Calculated properties

Ni5Be4Si2 [No. 164] by r²SCAN -> mass density 5.93 g/cm3, ΔE vs. competing phases 16 meV/atom, E_coh per atom 4.80 eV per atom, density of states at the Fermi level 0.45 per eV per atom
KBaCuO3(111) surface [No. 61] by r2SCAN+U -> ionisation energy 3.2 eV
Zr2O3 [P-4m2] by r²SCAN -> formation energy -3.4 eV per atom
monazite-type CaSO4 [P21/c] by r2SCAN+rVV10 -> incompressibility 82 GPa [experiment: CaSO4 (anhydrite, Cmcm): bulk modulus 56.1 GPa (isotropic polycrystal average)]